1. P₁₃Te₇₆Se₁₁ glass (at.%): r2SCAN with HSE06's shift (remark: a learned potential made the glass; this method failed a lab check: Tauc gap, between like materials) computed Tauc gap 0.297 eV
2. (SiO₂)₀.₆₂(BaO)₀.₃₈ glass: r2SCAN with HSE06's shift (remark: a learned potential made the glass) computed Tauc gap 6.138 eV, refractive index at 633 nm 1.635
3. non-crystalline Co₇₉Hf₁₅Mo₆ (at.%): r²SCAN (remark: a learned potential made the glass) harmonic heat capacity (100 K) 0.188 J/(g K), harmonic heat capacity (150 K) 0.243 J/(g K), harmonic heat capacity (200 K) 0.270 J/(g K), harmonic heat capacity (250 K) 0.285 J/(g K), harmonic heat capacity (300 K) 0.293 J/(g K), harmonic heat capacity (400 K) 0.302 J/(g K)
4. (SiO₂)₀.₇₃₄(Al₂O₃)₀.₂₀₃(B₂O₃)₀.₀₆₃ glass: r2SCAN+rVV10 (remark: a learned potential made the glass) electronic dielectric constant 2.28, static dielectric constant 4.73
5. (ZnO)₀.₇₁₈(Ga₂O₃)₀.₁₆₇(Al₂O₃)₀.₀₆₄(In₂O₃)₀.₀₅₁ glass: r²SCAN (remark: a learned potential made the glass) static dielectric constant 12.964
6. Ge₂₂Sb₉Te₄₅Se₂₄ glass (at.%): r2SCAN+rVV10 (remark: a learned potential made the glass; this method failed its lab check; its conductivities tend to be low) Allen-Feldman thermal conductivity (100 K) 0.131 W/(m K), Allen-Feldman thermal conductivity (150 K) 0.136 W/(m K), Allen-Feldman thermal conductivity (200 K) 0.138 W/(m K), Allen-Feldman thermal conductivity (250 K) 0.139 W/(m K), Allen-Feldman thermal conductivity (400 K) 0.140 W/(m K), Allen-Feldman thermal conductivity (500 K) 0.141 W/(m K)
7. In₉As₂₉Sb₁₀Se₅₂ glass (at.%): r2SCAN+rVV10 (remark: a learned potential made the glass) density 4.91 g/cm³
8. (In₂O₃)₀.₅₁₅(SnO₂)₀.₃₉₄(WO₃)₀.₀₉₁ glass: r2SCAN+rVV10 (remark: a learned potential made the glass; this method failed its lab check; its conductivities tend to be low) Allen-Feldman thermal conductivity (100 K) 0.426 W/(m K), Allen-Feldman thermal conductivity (150 K) 0.560 W/(m K), Allen-Feldman thermal conductivity (200 K) 0.653 W/(m K), Allen-Feldman thermal conductivity (250 K) 0.718 W/(m K), Allen-Feldman thermal conductivity (400 K) 0.817 W/(m K), Allen-Feldman thermal conductivity (500 K) 0.846 W/(m K)